DFT results

| formula | case | functional | remark | C_Q(¹⁷O) [MHz] |
|---|---|---|---|---|
| a-InGaZnO4 model prepared by cooling at 270 K/ps | O atom (bonded to 1 In and 3 Zn; 3.99 Å from the defect) at an O vacancy holding one H (charge -1; as H on metal; the missing O was bonded to 1 In and 3 Zn; nearest metals In at 1.6 Å, In at 1.8 Å, Zn at 2.0 Å, Zn at 3.6 Å and In at 3.9 Å) | LAK on r²SCAN geometries | such values missed their lab check; a learned potential made the glass; metals trap two of the electrons, and in HSE06 such forms are almost never as stable as charge +1; includes a lasting rearrangement of the glass | 2.01 |